PBEsol ΔSCF on r2SCAN+rVV10 geometries run on bare TiN (100) substrate, surface Ti atom (bonded to 5 N, and to O of the adsorbate; 0.1 Å above the adsorbate-free surface's top heavy atom) beside reacted SOCl2 (split into OS (on Ti) and 2 × Cl (on Ti)), coverage = 0.86/nm2 (remark: its lab check passed, but had no case like this; other products may be lower) finished: XPS chemical shift of Ti 2p3/2 from the substrate component = 0.50 eV